We ran r2SCAN meta-GGA on Cu2InVS4 (space group Ama2, no. 40) and found that its c-axis hole mass m_h,c is 1.9 mₑ, its m_h* (∥ a) is 1.9 mₑ and its m_h* (∥ b) is 6.8 mₑ.